Simulation summary

Ru₂WSi, (110)-oriented slab, about 8 Å thick (on the ordered crystal's own axes), with Co for the outermost Ru by HISS -> electronic DOS in a window of about ±0.2 eV centered on the Fermi energy 0.386 states/eV per atom
InAu₄Pd (#12), (100) surface plane, 4.3 Å film by HSE06 (remark: doubtful) -> electronic DOS in a window of about ±0.2 eV centered on the Fermi energy 0.272 states/eV per atom
Sc₂N (#166) by LDA -> electronic DOS in a window of about ±0.2 eV centered on the Fermi energy 0.891 states/eV per atom
NpAs (Fm-3m), (001) surface, 14.3 Å film by r²SCAN (remark: doubtful: the cell isn't fully relaxed) -> electronic DOS in a window of about ±0.2 eV centered on the Fermi energy 0.819 states/eV per atom, DOS spin polarization near EF 84.73 %, maximum local spin moment 3.659 μ_B
Mg2ScPd2 (P-3m1) by r2SCAN+SOC -> electronic DOS in a window of about ±0.2 eV centered on the Fermi energy 0.531 states/eV per atom
Cu₂NiMo (#99) by MS-PBEl -> electronic DOS in a window of about ±0.2 eV centered on the Fermi energy 0.689 states/eV per atom, mean carrier speed at the Fermi energy 3.678 10⁵ m/s
Al₃BN₂P₂ (#156) by rev-vdW-DF2 -> electronic DOS in a window of about ±0.2 eV centered on the Fermi energy 0.048 states/eV per atom
BiAu₄Pd₄, (100)-oriented slab, about 9 Å thick (on the ordered crystal's own axes), with Li for the outermost Au by r²SCAN -> electronic DOS in a window of about ±0.2 eV centered on the Fermi energy 0.452 states/eV per atom
Zr4PtSi (P4/mcc), (101) surface, 8.3 Å film by r²SCAN -> electronic DOS in a window of about ±0.2 eV centered on the Fermi energy 0.936 states/eV per atom
AlZr₄ (#87), (110) surface plane, 5.0 Å film by HSE06 -> electronic DOS in a window of about ±0.2 eV centered on the Fermi energy 1.046 states/eV per atom
ZnPdSrGe₂ (#119) by OFR2 -> electronic DOS in a window of about ±0.2 eV centered on the Fermi energy 0.339 states/eV per atom
Sc5CoAg4 (P4/mmm) by HSE06 -> electronic DOS in a window of about ±0.2 eV centered on the Fermi energy 0.547 states/eV per atom, DOS spin polarization near EF 5.90 %, maximum local spin moment 1.704 μ_B